First-principles data

Compound & Symmetry & System & Functional & Remark & Result \\
\hline
PAuF6 & Fm-3m & - & r2SCAN & - & formation energy per atom -2.1 eV/atom \\
Cu2CaGeS2Te2 & P1 & - & SevenNet-l3i5 (machine-learned potential) & - & bulk modulus B 44 GPa \\
CoIn & Pm-3m & - & HSE06 & - & calculated energy gap 0.0 eV \\
Nb2W3Pt & Cmmm & - & PBEsol & - & near-Fermi-level density of states (DOS, window half-width ≈ 0.2 eV) 0.994 states/eV per atom \\
Au2GaSb2 & Cmc21 & - & HSE06 & - & near-Fermi-level density of states (DOS, window half-width ≈ 0.2 eV) 0.358 states/eV per atom \\
TaWIrNi5 & Amm2 & - & HSE06 & - & formation energy per atom -0.2 eV/atom \\
RbZn2I5 & C2 & - & AM05 & - & electron effective mass 0.38 mₑ \\
Sc2FeCo3 & R-3m & -1.6% (0001) biaxial strain & WC & - & near-Fermi-level density of states (DOS, window half-width ≈ 0.2 eV) 1.134 states/eV per atom; spin polarization near the Fermi level -18.75 %; max. atomic spin moment ms 1.640 μB \\
HfSeTe & C2 & - & r2SCAN+rVV10 & doubtful: it includes the strain energy of another functional's geometry & formation energy per atom -1.1 eV/atom \\
NbMoCdC & P-3m1 & - & PET-OMAD-S (machine-learned potential) & without LO-TO splitting & ω_max(Γ) 701 cm-1 \\
Hf2SnS4Se2 & P-3m1 & - & revPBE0 & - & calculated energy gap 1.9 eV \\
ErSc2Ga4 & I4/mmm & - & MACE-MPA-0 (machine-learned potential) & - & lowest Γ-point phonon frequency excluding acoustic modes (imaginary reported as negative) -35.01 cm-1 \\